[SevenNet-0 (machine-learned potential)] Sc4RuCo (space group P4/mmm) (remark: without LO-TO splitting): highest zone-center phonon frequency = 258 cm⁻¹
[DFT-PBEsol] NbCrPt6 (space group P-6m2): elastic constant C33 = 412.6 GPa, elastic constant C44 = 72.20 GPa, largest spin moment on one atom = 2.804 μB, Poisson's ratio (Hill average) = 0.344, longitudinal speed of sound in a polycrystal = 4.641 km/s, transverse speed of sound in a polycrystal = 2.265 km/s
[r²SCAN-L] C10H8Cl2CuI2N2 (space group P-1): net magnetic moment = 0.0 μB per atom
[DFT-r2SCAN] BeCd3TeSe3 (space group R3m): volume = 27 Å³ per atom